Formula  Space group  System  Method  Remark  ¹³C isotropic hyperfine parameter a_iso [MHz]  b(¹³C) (where A∥ = a + 2b) [MHz]
C  Fd-3m  Ru on C's site, charge -1, spin 1/2, about C3v symmetry, nucleus: C with 3 C at 1.49 to 1.51 Å and 1 Ru at 1.83 Å, 1.83 Å from the atom with the most spin, mean of 3 alike  r²SCAN on HSE06 geometries  in a test radical the isotropic part was over 25% off the all-electron value  1.08  2.27